Calculated properties

| Crystal | Symmetry | Case | Method | Result |
|---|---|---|---|---|
| TiNb10 | C2/m | (001)-oriented surface, d_slab = 6.2 Å | hybrid DFT (HSE06) | work function 3.71 eV |
| ScSi2TaO8 | I-4m2 | - | mBJ | mean electron mass 2.83 electron masses |
| TiRh8 | I4/mmm | (110)-oriented surface, d_slab = 11.4 Å | hybrid DFT (HSE06) | calculated band gap 0.00 eV |
| Sc3Au2CuZn3 | P-62m | (10-10) surface, 18.2 Å film | DFT (r2SCAN) | density of states within about 0.2 eV of the Fermi level 0.699 states/eV per atom |
| Hf2ZnSi | P-1 | Pb atom occupying a Si lattice site, on 1 of 8 sublattice sites | DFT (PBEsol) | substitution energy 2.35 eV |
| Te2As2Se | R-3m | 2D slab, number of layers: 2 | r2SCAN+D3(BJ) | electron affinity 4.06 eV |
| Co3Ag | P-6m2 | (11-20)-oriented surface, d_slab = 7.7 Å | hybrid DFT (HSE06) | calculated band gap 0.00 eV |
| MoSi2-type Au2Al | - | (100)-oriented surface, d_slab = 8.3 Å | DFT (PBEsol) | density of states within about 0.2 eV of the Fermi level 0.309 states/eV per atom |